DFT results

- AgTi4Se8 (R-3m): r²SCAN average Bader volume per Ag atom 20.1 Å3, average Bader volume per Ti atom 9.7 Å3, average Bader volume per Se atom 30.7 Å3
- Cu(NO3)2 (P-1): r2SCAN+U+rVV10 average Bader volume per Cu atom 9.2 Å3, average Bader volume per N atom 5.3 Å3, average Bader volume per O atom 12.4 Å3
- C14H15NO5 (P1): r2SCAN+rVV10 average Bader volume per C atom 8.8 Å3, average Bader volume per H atom 5.4 Å3, average Bader volume per O atom 16.7 Å3, average Bader volume per N atom 10.1 Å3
- Cu2PtS4 (Imma): r²SCAN average Bader volume per Cu atom 12.0 Å3, average Bader volume per Pt atom 15.4 Å3, average Bader volume per S atom 20.2 Å3
- InSbSe3 (Pnma): r2SCAN+rVV10 average Bader volume per In atom 16.7 Å3, average Bader volume per Sb atom 25.6 Å3, average Bader volume per Se atom 31.1 Å3
- AgCrZrS4 (Imma): r²SCAN average Bader volume per Ag atom 21.3 Å3, average Bader volume per Cr atom 10.0 Å3, average Bader volume per Zr atom 12.5 Å3, average Bader volume per S atom 25.0 Å3
- CaY4Se5 (I4/m): r²SCAN average Bader volume per Ca atom 13.3 Å3, average Bader volume per Y atom 16.3 Å3, average Bader volume per Se atom 32.6 Å3
- BiSn4Se7 (Cm): r2SCAN+rVV10 average Bader volume per Bi atom 24.6 Å3, average Bader volume per Sn atom 21.9 Å3, average Bader volume per Se atom 31.1 Å3
- Sr2IrO4 (I41/acd): r²SCAN average Bader volume per Sr atom 16.4 Å3, average Bader volume per Ir atom 11.8 Å3, average Bader volume per O atom 13.1 Å3
- Pb2Mn3O8 (C2/m): r2SCAN+U+rVV10 average Bader volume per Pb atom 23.6 Å3, average Bader volume per Mn atom 6.7 Å3, average Bader volume per O atom 12.7 Å3
- CuAg4 (C2/m): r²SCAN average Bader volume per Cu atom 12.5 Å3, average Bader volume per Ag atom 17.0 Å3
- Zr2Au3Ga (Fmmm): r²SCAN average Bader volume per Zr atom 14.5 Å3, average Bader volume per Au atom 21.8 Å3, average Bader volume per Ga atom 15.2 Å3